Computed values

[r²SCAN] YInAlN₃ (space group Imm2, no. 44): longest distance from N to its first shell of neighbours = 2.426 Å
[GGA-PBE] HfTiN₂ (space group Pmmn, no. 59), (001)-plane biaxial strain: -3%: longest distance from N to its first shell of neighbours = 2.275 Å, strain normal to the (001) plane = 2.187 %
[GGA-PBEsol] InGa₅N₆ (space group Cm, no. 8), (001)-plane biaxial strain: +1%: longest distance from N to its first shell of neighbours = 2.135 Å, strain normal to the (001) plane = -0.801 %
[GGA-PBEsol] Hf3ZrC2N2 (space group Pm), +1% uniaxial strain along [001]: longest distance from N to its first shell of neighbours = 2.326 Å, mean transverse strain = -0.217 %
[PBE+D3(BJ)] B₂NP (space group Cm, no. 8), +1.2% strain applied along the [001] axis: longest distance from N to its first shell of neighbours = 1.546 Å, mean transverse strain = -0.300 %
[GGA-PBE] Zr2TiN3 (space group C2/m), -0.8% uniaxial strain along [010]: longest distance from N to its first shell of neighbours = 2.303 Å, mean transverse strain = 0.210 %
[GGA-PBEsol] SiGeN₂O (space group P2₁, no. 4), (100)-plane biaxial strain: +2%: longest distance from N to its first shell of neighbours = 1.842 Å, strain normal to the (100) plane = -1.113 %
[r²SCAN] Ge₃Si₃N₈ (space group Imm2, no. 44): longest distance from N to its first shell of neighbours = 1.993 Å
[GGA-PBEsol] Y₄Sc₃InN₈ (space group P2/m, no. 10), +1% strain applied along the [001] axis: longest distance from N to its first shell of neighbours = 2.420 Å, mean transverse strain = -0.199 %
[GGA-PBE] Nb₇MoN₈ (space group Pmm2, no. 25), (010)-plane biaxial strain: +0.8%: longest distance from N to its first shell of neighbours = 2.237 Å, strain normal to the (010) plane = -0.459 %
[GGA-PBEsol] BAlNSb (space group Pmm2, no. 25), pressure: 12 GPa: longest distance from N to its first shell of neighbours = 1.559 Å, change in volume = -9.973 %
[GGA-PBEsol] CrNb2CN2 (space group Immm), +2.4% biaxial strain in the (001) plane: longest distance from N to its first shell of neighbours = 2.271 Å, strain normal to the (001) plane = -1.808 %
[r2SCAN+D3(BJ)] NbNBr (space group Pmn21), +1% uniaxial strain along [100]: longest distance from N to its first shell of neighbours = 2.074 Å, mean transverse strain = -0.288 %
[r²SCAN] Hf₂Nb₂CN₃ (space group Pm, no. 6), (001)-plane biaxial strain: -0.75%: longest distance from N to its first shell of neighbours = 2.415 Å, strain normal to the (001) plane = 0.542 %
[r²SCAN] HfZr₂Ti₃N₆ (space group Cm, no. 8), (001)-plane biaxial strain: +3%: longest distance from N to its first shell of neighbours = 2.330 Å, strain normal to the (001) plane = -1.534 %
[GGA-PBEsol] Li₃FeN₂ (space group Ibam, no. 72), -1% strain applied along the [010] axis: longest distance from N to its first shell of neighbours = 2.128 Å, mean transverse strain = 0.075 %